Relaxed structures from a DFT study of Cu substituting for Al at the coincidence interface of Al3Sc(111) with two sheets of graphene

They can include metastable forms and reference structures, such as a clean host or a free molecule. Learned potentials proposed many of the starting structures, and made any amorphous part.

A slab (Al54C64Sc18), relaxed in r2SCAN+rVV10 with the first 44 atoms held:
136
Lattice="8.6554 4.9972 0 -8.6554 4.9972 0 0 0 32.02" pbc="T T F"
C -2.894 2.493 9.842
C 4.319 4.992 9.841
C 5.761 4.992 9.842
C 3.598 6.241 9.842
C 6.482 6.241 9.841
C 4.319 7.49 9.841
C -0.731 1.244 9.855
C 2.155 1.244 9.861
C -0.009 2.493 9.859
C 1.433 2.492 9.864
C 4.319 2.493 9.859
C -5.058 3.742 9.855
C -2.173 3.742 9.856
C -0.73 3.742 9.86
C 2.155 3.742 9.866
C 3.598 3.743 9.855
C 6.482 3.743 9.856
C -7.221 4.992 9.864
C -4.337 4.992 9.866
C -2.894 4.992 9.867
C -0.01 4.992 9.865
C 1.433 4.992 9.867
C 8.646 4.992 9.866
C -5.059 6.242 9.864
C -2.172 6.242 9.865
C -0.73 6.241 9.863
C 2.155 6.242 9.856
C -2.894 7.49 9.86
C -0.009 7.489 9.865
C 1.434 7.49 9.86
C -0.731 8.739 9.867
C 2.155 8.739 9.859
Al -2.2 2.061 13.476
Al 0.738 2.064 13.467
Al -6.503 4.604 13.467
Al -0.728 4.604 13.467
Al 5.04 4.607 13.476
Al -5.082 7.057 13.467
Al -2.149 7.057 13.467
Al 0.686 7.061 13.467
Al 3.625 7.058 13.476
Sc -3.615 4.575 13.608
Sc 2.155 4.575 13.608
Sc 7.925 4.575 13.608
C -2.079 1.269 6.477
C 0.806 1.269 6.478
C -4.242 2.518 6.477
C -1.358 2.518 6.477
C 0.085 2.518 6.478
C 2.97 2.518 6.478
C -6.406 3.768 6.478
C -3.522 3.767 6.478
C -2.079 3.768 6.478
C 0.806 3.767 6.478
C 2.249 3.768 6.478
C 5.133 3.767 6.477
C -8.57 5.017 6.479
C -5.686 5.017 6.478
C -4.242 5.017 6.479
C -1.358 5.017 6.478
C 0.085 5.017 6.479
C 2.97 5.017 6.477
C 4.413 5.017 6.477
C 7.297 5.017 6.478
C -6.406 6.266 6.479
C -3.522 6.266 6.478
C -2.079 6.266 6.479
C 0.806 6.266 6.478
C 2.249 6.266 6.478
C 5.133 6.266 6.476
C -4.242 7.516 6.478
C -1.358 7.515 6.478
C 0.085 7.516 6.479
C 2.97 7.515 6.477
C -2.079 8.765 6.478
C 0.806 8.764 6.478
Al 0.732 0.431 15.908
Al -3.618 2.888 15.911
Al 2.152 2.887 15.91
Al -5.082 5.427 15.908
Al -2.153 5.428 15.909
Al 0.689 5.427 15.908
Al 3.617 5.428 15.909
Al 6.46 5.427 15.909
Al -0.733 7.885 15.91
Sc -0.733 2.916 15.972
Sc 5.037 2.916 15.972
Sc 2.152 7.913 15.972
Al -0.735 1.254 18.307
Sc 2.15 1.254 18.301
Al -5.062 3.753 18.309
Al -2.18 3.754 18.307
Al 0.708 3.753 18.308
Al 3.59 3.754 18.307
Al 6.478 3.753 18.309
Al -3.62 6.251 18.307
Sc -0.735 6.251 18.301
Al 2.15 6.251 18.307
Sc 5.036 6.251 18.301
Al 0.705 8.751 18.307
Al -2.179 2.091 20.669
Al 0.708 2.09 20.67
Al 3.591 2.091 20.669
Al -6.507 4.589 20.67
Sc -3.622 4.59 20.677
Al -0.737 4.589 20.67
Sc 2.148 4.59 20.677
Al 5.033 4.589 20.67
Sc 7.918 4.59 20.677
Al -2.177 7.087 20.67
Al 0.706 7.088 20.669
Al 3.594 7.087 20.67
Sc -0.739 2.928 23.008
Sc 5.032 2.928 23.008
Sc 2.147 7.925 23.008
Al 0.681 0.415 23.068
Al -3.624 2.957 23.067
Al 2.147 2.958 23.067
Al -5.045 5.413 23.068
Al -2.204 5.412 23.068
Al 0.726 5.413 23.068
Al 3.566 5.412 23.068
Al 6.496 5.413 23.068
Al -0.739 7.955 23.067
Sc 2.144 1.269 25.352
Sc -0.741 6.266 25.352
Sc 5.029 6.266 25.352
Al -0.741 1.243 25.52
Al -5.046 3.779 25.52
Al -2.207 3.779 25.52
Al 0.725 3.779 25.52
Al 3.564 3.779 25.52
Al 6.495 3.779 25.52
Al -3.626 6.24 25.52
Al 2.144 6.24 25.52
Al 0.678 8.777 25.52

A slab (Al53C64CuSc18), relaxed in r2SCAN+rVV10 with the first 44 atoms held:
136
Lattice="8.6554 4.9972 0 -8.6554 4.9972 0 0 0 32.02" pbc="T T F"
C -2.894 2.493 9.842
C 4.319 4.992 9.841
C 5.761 4.992 9.842
C 3.598 6.241 9.842
C 6.482 6.241 9.841
C 4.319 7.49 9.841
C -0.731 1.244 9.855
C 2.155 1.244 9.86
C -0.009 2.493 9.859
C 1.433 2.492 9.864
C 4.319 2.493 9.859
C -5.058 3.741 9.855
C -2.172 3.741 9.856
C -0.73 3.742 9.86
C 2.155 3.742 9.866
C 3.598 3.743 9.855
C 6.482 3.743 9.856
C -7.221 4.992 9.864
C -4.337 4.991 9.866
C -2.893 4.991 9.867
C -0.01 4.992 9.865
C 1.433 4.992 9.867
C 8.646 4.992 9.866
C -5.058 6.242 9.864
C -2.172 6.242 9.865
C -0.73 6.241 9.863
C 2.155 6.242 9.856
C -2.894 7.49 9.86
C -0.008 7.489 9.865
C 1.434 7.49 9.86
C -0.73 8.739 9.867
C 2.155 8.739 9.859
Al -2.2 2.061 13.476
Al 0.738 2.064 13.467
Al -6.503 4.604 13.467
Al -0.728 4.604 13.467
Al 5.04 4.607 13.476
Al -5.081 7.057 13.467
Al -2.149 7.057 13.467
Al 0.686 7.061 13.467
Al 3.625 7.058 13.476
Sc -3.615 4.575 13.609
Sc 2.155 4.575 13.609
Sc 7.925 4.575 13.609
C 0.151 0.181 6.481
C -2.013 1.43 6.479
C 0.871 1.43 6.481
C 2.315 1.43 6.481
C -4.177 2.68 6.479
C -1.292 2.679 6.48
C 0.151 2.68 6.481
C 3.035 2.679 6.481
C 4.479 2.68 6.48
C -6.341 3.929 6.48
C -3.456 3.929 6.48
C -2.013 3.929 6.48
C 0.871 3.929 6.481
C 2.315 3.929 6.481
C 5.199 3.929 6.479
C 6.642 3.929 6.48
C -5.62 5.178 6.481
C -4.177 5.178 6.481
C -1.292 5.178 6.481
C 0.151 5.178 6.481
C 3.035 5.178 6.479
C 4.479 5.178 6.479
C 7.363 5.178 6.48
C -3.456 6.427 6.481
C -2.013 6.427 6.481
C 0.871 6.427 6.48
C 2.315 6.428 6.48
C 5.199 6.427 6.478
C -1.292 7.676 6.48
C 0.151 7.677 6.481
C 3.035 7.676 6.479
C 0.871 8.926 6.48
Al 0.729 0.429 15.911
Al -3.618 2.891 15.912
Al 2.151 2.885 15.908
Al -5.083 5.427 15.908
Al -2.153 5.427 15.911
Al 0.688 5.428 15.91
Al 3.618 5.429 15.908
Al 6.459 5.428 15.909
Al -0.732 7.883 15.911
Sc -0.734 2.917 15.975
Sc 5.038 2.915 15.969
Sc 2.151 7.914 15.975
Al -0.737 1.251 18.306
Sc 2.147 1.255 18.302
Al -5.06 3.756 18.307
Al -2.177 3.756 18.314
Al 0.707 3.754 18.309
Al 3.592 3.752 18.298
Al 6.48 3.754 18.306
Al -3.62 6.25 18.305
Sc -0.732 6.249 18.312
Al 2.148 6.253 18.31
Sc 5.032 6.253 18.303
Al 0.704 8.746 18.314
Sc 2.158 4.583 20.643
Al -2.182 2.092 20.667
Al 0.702 2.098 20.673
Al 3.586 2.09 20.664
Al -6.511 4.587 20.664
Sc -3.618 4.592 20.673
Al -0.711 4.611 20.721
Al 5.031 4.59 20.663
Sc 7.917 4.583 20.674
Al -2.189 7.092 20.662
Al 0.697 7.052 20.724
Al 3.583 7.087 20.673
Al 0.67 0.415 23.048
Sc -0.758 2.912 23.012
Sc 5.017 2.936 22.997
Al -3.631 2.964 23.048
Cu 0.695 5.43 23.028
Al 3.49 5.416 23.05
Sc 2.151 7.949 23.012
Al 2.105 3.022 23.05
Al -5.039 5.429 23.05
Al -2.158 5.42 23.052
Al 6.482 5.4 23.05
Al -0.723 7.909 23.054
Sc 2.129 1.282 25.319
Sc 5.005 6.266 25.32
Al 0.716 3.819 25.417
Al 2.103 6.222 25.421
Sc -0.757 6.27 25.375
Al -0.765 1.241 25.495
Al -5.061 3.795 25.492
Al -2.225 3.785 25.492
Al 3.567 3.774 25.504
Al 6.479 3.786 25.497
Al -3.643 6.246 25.502
Al 0.661 8.784 25.491

A slab (Al53C64CuSc18), relaxed in r2SCAN+rVV10 with the first 44 atoms held:
136
Lattice="8.6554 4.9972 0 -8.6554 4.9972 0 0 0 32.02" pbc="T T F"
C -2.894 2.493 9.842
C 4.319 4.992 9.841
C 5.761 4.992 9.842
C 3.598 6.241 9.842
C 6.482 6.241 9.841
C 4.319 7.49 9.841
C -0.731 1.244 9.855
C 2.155 1.244 9.86
C -0.009 2.493 9.859
C 1.433 2.492 9.864
C 4.319 2.493 9.859
C -5.058 3.741 9.855
C -2.172 3.741 9.856
C -0.73 3.742 9.86
C 2.155 3.742 9.866
C 3.598 3.743 9.855
C 6.482 3.743 9.856
C -7.221 4.992 9.864
C -4.337 4.991 9.866
C -2.893 4.991 9.867
C -0.01 4.992 9.865
C 1.433 4.992 9.867
C 8.646 4.992 9.866
C -5.058 6.242 9.864
C -2.172 6.242 9.865
C -0.73 6.241 9.863
C 2.155 6.242 9.856
C -2.894 7.49 9.86
C -0.008 7.489 9.865
C 1.434 7.49 9.86
C -0.73 8.739 9.867
C 2.155 8.739 9.859
Al -2.2 2.061 13.476
Al 0.738 2.064 13.467
Al -6.503 4.604 13.467
Al -0.728 4.604 13.467
Al 5.04 4.607 13.476
Al -5.081 7.057 13.467
Al -2.149 7.057 13.467
Al 0.686 7.061 13.467
Al 3.625 7.058 13.476
Sc -3.615 4.575 13.609
Sc 2.155 4.575 13.609
Sc 7.925 4.575 13.609
C -1.064 0.658 6.46
C 0.38 0.658 6.461
C -3.227 1.907 6.459
C -1.784 1.908 6.46
C 1.1 1.907 6.461
C 2.543 1.908 6.461
C -5.391 3.156 6.46
C -3.948 3.157 6.46
C -1.064 3.156 6.461
C 0.38 3.157 6.461
C 3.264 3.156 6.461
C 4.707 3.157 6.46
C -7.555 4.406 6.461
C -6.112 4.406 6.46
C -3.227 4.406 6.461
C -1.784 4.406 6.461
C 1.1 4.406 6.461
C 2.544 4.406 6.461
C 5.428 4.406 6.46
C 6.871 4.406 6.46
C -5.391 5.655 6.461
C -3.948 5.655 6.461
C -1.064 5.655 6.461
C 0.38 5.655 6.461
C 3.264 5.655 6.46
C 4.707 5.655 6.459
C -3.227 6.904 6.461
C -1.784 6.905 6.461
C 1.1 6.904 6.461
C 2.543 6.905 6.46
C -1.064 8.154 6.461
C 0.38 8.154 6.461
Al 0.732 0.431 15.909
Al -3.617 2.888 15.91
Al 2.152 2.886 15.91
Al -5.083 5.427 15.909
Al -2.152 5.427 15.907
Al 0.689 5.426 15.909
Al 3.618 5.429 15.908
Al 6.46 5.427 15.91
Al -0.733 7.882 15.909
Sc -0.732 2.916 15.978
Sc 5.038 2.916 15.97
Sc 2.152 7.912 15.971
Al -0.735 1.254 18.31
Sc 2.148 1.255 18.303
Al -5.062 3.752 18.306
Al -2.179 3.753 18.311
Al 0.708 3.754 18.312
Al 3.59 3.755 18.305
Al 6.48 3.754 18.307
Sc -0.735 6.247 18.303
Al -3.619 6.25 18.305
Al 2.15 6.25 18.306
Sc 5.038 6.253 18.303
Al 0.705 8.751 18.305
Al -2.176 2.091 20.675
Al 0.708 2.09 20.681
Al 3.591 2.097 20.66
Al -6.512 4.584 20.661
Sc -3.625 4.591 20.674
Al -0.735 4.586 20.676
Sc 2.152 4.593 20.678
Al 5.036 4.591 20.668
Sc 7.918 4.584 20.678
Al -2.175 7.086 20.667
Al 0.704 7.084 20.666
Al 3.594 7.086 20.666
Sc -0.744 2.929 23.045
Sc 5.03 2.931 23.002
Al -5.059 5.419 23.042
Sc 2.142 7.923 23.001
Al 0.685 0.408 23.054
Al -3.636 2.94 23.056
Al 2.154 2.957 23.055
Al -2.196 5.429 23.057
Al 0.727 5.418 23.062
Al 3.569 5.415 23.078
Al 6.491 5.408 23.062
Al -0.74 7.95 23.078
Cu -2.363 3.867 25.09
Sc 2.162 1.254 25.338
Al -0.706 1.19 25.436
Al 0.785 3.772 25.438
Sc -0.732 6.241 25.379
Sc 5.053 6.267 25.379
Al -5.013 3.78 25.462
Al 3.591 3.766 25.521
Al 6.5 3.752 25.537
Al -3.614 6.205 25.464
Al 2.169 6.245 25.535
Al 0.701 8.755 25.525

A slab (Al54C64Sc18), relaxed in r2SCAN+rVV10 with the first 44 atoms held:
136
Lattice="8.6554 4.9972 0 -8.6554 4.9972 0 0 0 32.02" pbc="T T F"
C -2.894 2.493 9.842
C 4.319 4.992 9.841
C 5.761 4.992 9.842
C 3.598 6.241 9.842
C 6.482 6.241 9.841
C 4.319 7.49 9.841
C -0.731 1.244 9.855
C 2.155 1.244 9.86
C -0.009 2.493 9.859
C 1.433 2.492 9.864
C 4.319 2.493 9.859
C -5.058 3.741 9.855
C -2.172 3.741 9.856
C -0.73 3.742 9.86
C 2.155 3.742 9.866
C 3.598 3.743 9.855
C 6.482 3.743 9.856
C -7.221 4.992 9.864
C -4.337 4.991 9.866
C -2.893 4.991 9.867
C -0.01 4.992 9.865
C 1.433 4.992 9.867
C 8.646 4.992 9.866
C -5.058 6.242 9.864
C -2.172 6.242 9.865
C -0.73 6.241 9.863
C 2.155 6.242 9.856
C -2.894 7.49 9.86
C -0.008 7.489 9.865
C 1.434 7.49 9.86
C -0.73 8.739 9.867
C 2.155 8.739 9.859
Al -2.2 2.061 13.476
Al 0.738 2.064 13.467
Al -6.503 4.604 13.467
Al -0.728 4.604 13.467
Al 5.04 4.607 13.476
Al -5.081 7.057 13.467
Al -2.149 7.057 13.467
Al 0.686 7.061 13.467
Al 3.625 7.058 13.476
Sc -3.615 4.575 13.609
Sc 2.155 4.575 13.609
Sc 7.925 4.575 13.609
C -0.815 1.268 6.48
C 0.628 1.268 6.48
C -2.979 2.517 6.479
C -1.535 2.517 6.48
C 1.349 2.517 6.481
C 2.792 2.517 6.481
C -5.143 3.766 6.48
C -3.699 3.766 6.48
C -0.815 3.766 6.481
C 0.628 3.766 6.481
C 3.513 3.766 6.48
C 4.956 3.767 6.48
C -7.306 5.015 6.481
C -5.863 5.016 6.481
C -2.979 5.015 6.481
C -1.535 5.016 6.481
C 1.349 5.015 6.481
C 2.792 5.016 6.48
C 5.677 5.015 6.479
C 7.12 5.016 6.48
C -5.143 6.265 6.481
C -3.699 6.265 6.481
C -0.815 6.265 6.481
C 0.628 6.265 6.481
C 3.513 6.265 6.479
C 4.956 6.265 6.479
C -2.979 7.514 6.481
C -1.535 7.514 6.481
C 1.349 7.514 6.481
C 2.792 7.514 6.48
C -0.815 8.763 6.481
C 0.628 8.764 6.481
Al 0.732 0.431 15.909
Al -3.618 2.888 15.911
Al 2.152 2.887 15.91
Al -5.082 5.427 15.909
Al -2.153 5.428 15.909
Al 0.689 5.427 15.909
Al 3.617 5.428 15.91
Al 6.46 5.427 15.91
Al -0.733 7.884 15.91
Sc -0.732 2.916 15.972
Sc 5.037 2.916 15.972
Sc 2.152 7.913 15.972
Al -0.735 1.254 18.308
Sc 2.151 1.254 18.301
Al -5.062 3.753 18.309
Al -2.18 3.754 18.308
Al 0.709 3.753 18.309
Al 3.59 3.754 18.308
Al 6.478 3.753 18.309
Al -3.62 6.251 18.307
Sc -0.735 6.251 18.301
Al 2.15 6.251 18.307
Sc 5.036 6.251 18.302
Al 0.705 8.751 18.307
Al -2.179 2.091 20.669
Al 0.709 2.09 20.67
Al 3.591 2.091 20.669
Al -6.507 4.589 20.67
Sc -3.622 4.59 20.677
Al -0.737 4.589 20.67
Sc 2.148 4.59 20.677
Al 5.034 4.589 20.67
Sc 7.919 4.59 20.677
Al -2.177 7.087 20.67
Al 0.706 7.088 20.669
Al 3.594 7.087 20.67
Sc -0.738 2.928 23.008
Sc 5.032 2.927 23.008
Sc 2.147 7.925 23.008
Al 0.681 0.415 23.068
Al -3.624 2.957 23.067
Al 2.147 2.957 23.067
Al -5.045 5.413 23.068
Al -2.204 5.412 23.068
Al 0.726 5.413 23.068
Al 3.566 5.412 23.068
Al 6.496 5.413 23.068
Al -0.738 7.954 23.067
Sc 2.144 1.268 25.352
Sc -0.741 6.266 25.352
Sc 5.029 6.266 25.352
Al -0.741 1.243 25.52
Al -5.045 3.779 25.52
Al -2.206 3.779 25.52
Al 0.725 3.779 25.52
Al 3.564 3.779 25.52
Al 6.495 3.779 25.52
Al -3.626 6.24 25.521
Al 2.145 6.24 25.52
Al 0.679 8.776 25.52

A slab (Al54C64Sc18), relaxed in r2SCAN+rVV10 with the first 44 atoms held:
136
Lattice="8.6554 4.9972 0 -8.6554 4.9972 0 0 0 32.02" pbc="T T F"
C -2.894 2.493 9.842
C 4.319 4.992 9.841
C 5.761 4.992 9.842
C 3.598 6.241 9.842
C 6.482 6.241 9.841
C 4.319 7.49 9.841
C -0.731 1.244 9.855
C 2.155 1.244 9.86
C -0.009 2.493 9.859
C 1.433 2.492 9.864
C 4.319 2.493 9.859
C -5.058 3.741 9.855
C -2.172 3.741 9.856
C -0.73 3.742 9.86
C 2.155 3.742 9.866
C 3.598 3.743 9.855
C 6.482 3.743 9.856
C -7.221 4.992 9.864
C -4.337 4.991 9.866
C -2.893 4.991 9.867
C -0.01 4.992 9.865
C 1.433 4.992 9.867
C 8.646 4.992 9.866
C -5.058 6.242 9.864
C -2.172 6.242 9.865
C -0.73 6.241 9.863
C 2.155 6.242 9.856
C -2.894 7.49 9.86
C -0.008 7.489 9.865
C 1.434 7.49 9.86
C -0.73 8.739 9.867
C 2.155 8.739 9.859
Al -2.2 2.061 13.476
Al 0.738 2.064 13.467
Al -6.503 4.604 13.467
Al -0.728 4.604 13.467
Al 5.04 4.607 13.476
Al -5.081 7.057 13.467
Al -2.149 7.057 13.467
Al 0.686 7.061 13.467
Al 3.625 7.058 13.476
Sc -3.615 4.575 13.609
Sc 2.155 4.575 13.609
Sc 7.925 4.575 13.609
C 0.838 1.099 6.487
C -1.326 2.349 6.486
C 0.118 2.349 6.487
C 3.002 2.349 6.487
C -3.49 3.598 6.486
C -2.046 3.598 6.486
C 0.838 3.598 6.487
C 2.281 3.598 6.487
C 5.166 3.598 6.486
C -5.653 4.847 6.487
C -4.21 4.848 6.487
C -1.326 4.847 6.487
C 0.118 4.848 6.487
C 3.002 4.847 6.486
C 4.445 4.848 6.485
C 7.33 4.847 6.486
C -6.374 6.097 6.487
C -3.49 6.097 6.487
C -2.046 6.097 6.487
C 0.838 6.097 6.487
C 2.281 6.097 6.486
C 5.166 6.097 6.485
C 6.609 6.097 6.485
C -4.21 7.346 6.487
C -1.326 7.346 6.487
C 0.118 7.346 6.487
C 3.002 7.346 6.486
C 4.445 7.346 6.485
C -2.046 8.596 6.487
C 0.838 8.595 6.487
C 2.281 8.596 6.487
C 0.118 9.845 6.487
Al 0.732 0.431 15.909
Al -3.618 2.888 15.911
Al 2.152 2.887 15.91
Al -5.082 5.427 15.909
Al -2.153 5.428 15.909
Al 0.689 5.427 15.909
Al 3.617 5.428 15.909
Al 6.46 5.427 15.91
Al -0.733 7.884 15.91
Sc -0.732 2.916 15.972
Sc 5.037 2.916 15.972
Sc 2.152 7.913 15.972
Al -0.735 1.254 18.308
Sc 2.151 1.254 18.301
Al -5.062 3.753 18.309
Al -2.18 3.754 18.308
Al 0.709 3.753 18.308
Al 3.59 3.754 18.308
Al 6.478 3.753 18.309
Al -3.62 6.251 18.307
Sc -0.735 6.251 18.301
Al 2.15 6.251 18.307
Sc 5.036 6.251 18.302
Al 0.705 8.751 18.307
Al -2.179 2.09 20.669
Al 0.709 2.09 20.67
Al 3.591 2.091 20.669
Al -6.507 4.589 20.67
Sc -3.622 4.59 20.677
Al -0.737 4.589 20.67
Sc 2.148 4.59 20.677
Al 5.034 4.589 20.67
Sc 7.918 4.59 20.677
Al -2.177 7.087 20.67
Al 0.706 7.088 20.669
Al 3.594 7.087 20.67
Sc -0.739 2.928 23.008
Sc 5.032 2.928 23.008
Sc 2.146 7.925 23.008
Al 0.681 0.415 23.068
Al -3.624 2.957 23.067
Al 2.147 2.957 23.066
Al -5.045 5.413 23.068
Al -2.204 5.412 23.068
Al 0.726 5.413 23.068
Al 3.566 5.412 23.068
Al 6.496 5.413 23.068
Al -0.739 7.955 23.067
Sc 2.144 1.269 25.352
Sc -0.741 6.266 25.352
Sc 5.029 6.266 25.352
Al -0.741 1.243 25.52
Al -5.046 3.779 25.52
Al -2.207 3.779 25.52
Al 0.725 3.779 25.52
Al 3.564 3.779 25.52
Al 6.495 3.779 25.52
Al -3.626 6.24 25.52
Al 2.144 6.24 25.52
Al 0.679 8.776 25.52
